Simulation summary

CuAu-ordered Ga0.5Al0.5N, +0.8% equibiaxial strain in (001); PBEsol; elastic constant C13: 149.6 GPa; elastic constant C33: 258.3 GPa; elastic constant C44: 161.9 GPa; energy relative to the unstrained cell: 1.093 meV/atom; mean in-plane stress, positive in tension: 2.045 GPa; Poisson's ratio (Hill average): 0.255